Formula  Case  Theory  Average Bader charge of Ca [e]  Average Bader charge of Zr [e]  Average Bader charge of O [e]
vacancy-compensated Ca-doped ZrO₂ in the antipolar Pbca structure, 3.12% Ca on cation sites, 1.56% V_O on O sites  clamped to the polar phase's (001) plane at -3% biaxial strain, in its own lowest orientation, one quasi-random Zr31CaO63 cell  r2SCAN+rVV10  1.58  2.68  -1.34